Simulation summary

According to DFT-LDA, orthorhombic ordered Cd₀.₇₅Hg₀.₂₅S in Pmm2, No. 25 has an electron effective mass m* of 0.06 m0.
At the DFT-LDA level, rhombohedral MgLa₂GeO₆ in R3̄, No. 148 shows a volume per atom of 11.3 Å^3/atom.
At the r2SCANh level, tetragonal CaAg₂O₄ in I4₁/a, No. 88 shows a calculated lowest direct bandgap of 2.208 eV.
At the r²SCAN level, rhombohedral BeHg₃S₂Se₂ in R3m, No. 160 shows a volume per atom of 24.7 Å^3/atom.
At the HSE level, Ba2La2O5 in P21/c (-0.75% biaxial strain in the (001) plane) shows a calculated electronic band gap of 5.38 eV.
At the MACE-MPA-0+D3(BJ) (machine-learned potential) level, hexagonal ordered GaSe₀.₇₅S₀.₂₅ in P6₃mc, No. 186 (uniaxially strained by +2.4% along [11̄00]) shows an E_strain of 3.483 meV/atom and a uniaxial normal stress (compression negative) of 1.889 GPa.
According to GGA-PBEsol, hexagonal Li₂Ba₂AsBi in P6̄m2, No. 187 has a heat of formation of -0.92 eV/atom.
According to HSE, monoclinic BaSeF₆ in C2, No. 5 has a calculated lowest direct bandgap of 5.824 eV and an optical transition energy (median) of 10.44 eV.